Simulation summary

SiClI2 adsorbed on the Si-terminated C54 TiSi2(111) surface
functional: RPBE//rev-vdW-DF2
remark: the same calculation in rev-vdW-DF2 missed its lab check
formation energy (gas-phase reference states: HCl, SiH4, HI, H2): -2.09 eV

amorphous Ga-Zn oxide (Ga:Zn = 1:1), O atom (neighbours Ga at 1.85 Å (which has 4 O), Ga at 1.86 Å (5 O), Ga at 1.96 Å (4 O); 2.92 Å from the defect) at an O vacancy (charge +1; the missing O was bonded to 2 Ga and 1 Zn; nearest metals Ga at 1.8 Å, Ga at 1.9 Å, Zn at 2.6 Å, Ga at 3.5 Å and Ga at 3.8 Å)
functional: LAK on r²SCAN geometries
remark: a learned potential made the glass; this form is never the stable one in HSE06
local s spin magnetization inside the PAW sphere: 0.004 electrons
p spin population ρ_p inside the atom's PAW sphere: 0.050 electrons

Si2N2O [Cmc21], B on Si's site, charge +1, spin 1, about C1 symmetry, nucleus: Si with 1 O at 1.61 Å and 3 N at 1.69 to 1.80 Å, 4.28 Å from the atom with the most spin
functional: r²SCAN on HSE06 geometries
net unpaired spin inside the atomic Voronoi polyhedron: -0.005 electrons

Ti–N bond cleavage in Ti(OH)3-NHTi(OH)3 (a cluster model of an oxidized titanium nitride surface) by HF2⁻ in aqueous solution, 3 extra explicit H2O, [etchant] = 1 M, incoming ligand coordinates to the metal first
functional: ωB97M-V/C-PCM//B3LYP-D4
remark: this method missed its lab check; the metal has fewer neighbors than in many solids, so may react far more easily than its film; the metal may hold too few waters; ωB97M-V's barriers on metals are below measured ones; forms with a further bridge, which can be much lower, were left out
free energy of activation ΔG_act (25 °C, max. rise from reactants or any prior minimum): 27.2 kJ/mol
log₁₀(k_TST/s⁻¹) per bond (25 °C, [etchant] = 1 M): 8.0

methylated a-SiO2 slab modeling SiOCH, bearing 2.8 Si-CH3 groups and 1.4 OH groups per nm², RuO4 adsorbed on a full inhibitor layer of octylphosphonic acid (bound by OctPO3H2 + OH* → PC8H18O3* + H2O; 0.7 per nm²), 1.45 nm² supercell
functional: transition-state theory on HSE06-D3(BJ)//r²SCAN+rVV10
remark: not checked against measurements; one patch of a glass that a learned potential made; the slab may have a lower form; with estimated vibrations
Arrhenius desorption activation energy of the intact molecule at 250 °C: 0.38 eV
log10 of the first-order rate constant for molecular desorption in s⁻¹ at 150 °C: 10.8
log10 of the first-order rate constant for molecular desorption in s⁻¹ at 250 °C: 11.7
log10 of the first-order rate constant for molecular desorption in s⁻¹ at 350 °C: 12.3

bare amorphous HfO2, reaction Hf* + Hacac(g) → Hf(acac)* + H* (on O) at a top Hf atom (originally bonded to 5 O), 1.19 nm² cell
functional: HSE06-D3(BJ)//r²SCAN+rVV10
remark: not checked against measurements; one patch of a glass that a learned potential made
reaction energy of the ligand's uptake: -3.22 eV

added Cu atom in a-GeSe, Fermi level in the centre of the gap
functional: DD-PBE0 on r²SCAN geometries
remark: not checked against measurements; a learned potential made the glass; no lower charge was tried
ground-state charge state: 1 e

bimolecular surface reaction of MoO2I2 and AlH2 adsorbates to AlH2I and MoO2I adsorbates on the (110) face of molybdenum
functional: harmonic transition-state theory on r²SCAN+rVV10//rev-vdW-DF2
remark: the same calculation in rev-vdW-DF2 missed its lab check on barriers; no saddle, and the path may rise further
log10 of the site-normalized forward rate constant in s⁻¹ at unit coverages, 200 °C: -1.1
log10 of the site-normalized forward rate constant in s⁻¹ at unit coverages, 300 °C: 1.2
log10 of the site-normalized forward rate constant in s⁻¹ at unit coverages, 400 °C: 2.8